r2SCAN run on initially bare α-Al2O3(0001), then modified (O replaced by 2 F: 7.3 per nm²), recoil ejection of AlF from the surface, kick along the outward normal to the group AlF as a whole with ligands that it shared with its neighbours, which has 2 Al-O, 3 Al-F and 1 F-Al bonds to the surface and whose Al lies 1.30 Å below the highest atom, 1.37 nm² cell at 0 K finished: pre-kick mean Al-O bond length to the surface = 1.92 angstrom, pre-kick mean Al-F bond length to the surface = 1.82 angstrom, length of the F-Al bond anchoring it to the surface prior to recoil = 1.86 angstrom, Al-F bond length within the group before the kick = 1.75 angstrom, total Bader charge of the group before recoil = 1.68 e, pre-recoil Bader charge QB of the Al that receives the kick = 2.54 e